First-principles data

r2SCAN shifted to the HSE06 gap predicts that Co1 Rb1 Se3 V1 (P2$_1$/m, #11) has a calculated absorption onset relative to the band gap of 0.05 eV, a lowest photon energy with direct absorption coefficient α$_{dir}$ ≥ 10 μm⁻¹ of 1.36 eV and an ideal solar conversion efficiency of a 0.5 micron thick PV cell without phonon-assisted absorption of 31.4 %.

r2SCAN shifted to the HSE06 gap predicts that Ac1 Ag1 O1 S1 (P4/nmm, #129) has a calculated absorption onset relative to the band gap of 0.04 eV, a lowest photon energy with direct absorption coefficient α$_{dir}$ ≥ 10 μm⁻¹ of 3.78 eV, an absorption coefficient at 589 nm from direct transitions of 0.00 per μm and an ideal solar conversion efficiency of a 0.5 micron thick PV cell without phonon-assisted absorption of 16.8 %.

r2SCAN+U+rVV10 shifted to the HSE06 gap gives Fe2 I8 Pb1 (C2/m, #12) a calculated absorption onset relative to the band gap of 0.08 eV, a lowest photon energy with direct absorption coefficient α$_{dir}$ ≥ 10 μm⁻¹ of 2.35 eV, an absorption coefficient at 589 nm from direct transitions of 1.0 per μm and an ideal solar conversion efficiency of a 0.5 micron thick PV cell without phonon-assisted absorption of 19.5 %.

r2SCAN shifted to the HSE06 gap gives Ba2 Co3 N2 (Cmce, #64) a calculated absorption onset relative to the band gap of 0.08 eV, a lowest photon energy with direct absorption coefficient α$_{dir}$ ≥ 10 μm⁻¹ of 0.74 eV, an absorption coefficient at 589 nm from direct transitions of 40 per μm and an ideal solar conversion efficiency of a 0.5 micron thick PV cell without phonon-assisted absorption of 0.3 %.